At the DFT-PBE level, CuGaAsBr (I212121) shows a theoretical density of 4.805 g/cm³, a mean nearest-neighbour (NN) spacing of 2.447 Å, a lattice parameter a of 5.846 Å, a cell parameter along the b axis of 5.969 Å, a unit-cell parameter c of 11.41 Å and an average of the 4 shortest interatomic distances from the Br site of 2.703 Å.
According to bond-order (force field), CdZn7Te8 (R3m) (-1% biaxial strain in the (0001) plane) has an average volume per atom of 27.8 Å3/atom.
At the DFT-PBE level, Pb2ZrRuO6 (P4/mmm) shows an average volume per atom of 13.7 Å3/atom.
According to GW (G0W0@PBE), ordered Sc0.25Al0.75N (P3m1) has a theoretical Eg of 4.42 eV.